crystal & symmetry & functional & result \\
\hline
TmSc2Cu & Pnma & r2SCAN meta-GGA & average partial charge on copper by Bader partitioning -2.60 e \\
PdZnCsF6 & Imma, #74 & HSE06 hybrid DFT & calculated min. direct gap 2.66 eV \\
C$_{2}$H$_{8}$Cl$_{2}$CoN$_{4}$S$_{2}$ & Cc & r2SCAN+rVV10 shifted to the HSE06 gap & direct optical absorption onset E$_{onset}$ at 1 μm⁻¹ 3.81 eV; calculated excess of the optical onset over the energy gap 0.13 eV; direct optical absorption onset E$_{onset}$ at 10 μm⁻¹ 3.86 eV; 589 nm absorption coefficient due to k-conserving transitions 0.00 per μm; ideal solar cell efficiency η (thickness L = 0.5 μm, direct absorption) 0.2 % \\
magnesium hafnium zirconium nitride (Mg$_{3}$Hf$_{2}$ZrN$_{6}$) & C2/m & r2SCAN meta-GGA & m$_{e}$* 0.38 mₑ \\